First-principles data

Q: What does r2SCAN with a full core hole give for an O atom (neighbours Ga at 1.95 Å (which has 5 O), In at 2.10 Å (6 O), In at 2.11 Å (6 O); 3.62 Å from the defect) at an O vacancy (charge 0; the missing O was bonded to 2 In and 1 Ga; nearest metals Ga at 1.6 Å, In at 1.9 Å, In at 2.4 Å, Ga at 3.0 Å and Ga at 3.4 Å) in amorphous In-Ga-O with In:Ga = 1:2 (remark: such values missed their lab check; a learned potential made the glass)?
A: The O K-edge onset energy relative to that of the same atom in the defect-free cell is 0.10 eV and the defect-induced shift of the same atom's O K-edge absorption centroid is 0.25 eV.

Q: What does hybrid DFT (HSE06) give for Pb_Mo in 3R-MoS₂ in #160 (with the pure elements as reservoirs) (remark: a hybrid suits this metal reservoir poorly; not checked against measurements)?
A: The formation energy with the Fermi level at midgap is 6.77 eV, the preferred defect charge q with the electron chemical potential at mid-gap is -1 e, the defect formation energy ΔHD,q (q = 0, EF = EV) is 7.15 eV, the defect formation energy ΔHD,q (q = -1, EF = EV) is 7.42 eV and the defect formation energy ΔHD,q (q = -2, EF = EV) is 8.14 eV.